compound & space group & method & computed energy band gap [eV] \\
\hline
stannite CdCu$_2$SiTe$_4$ & - & HSE06 & 1.30 \\
SrP & P-62m & LAK & 1.05 \\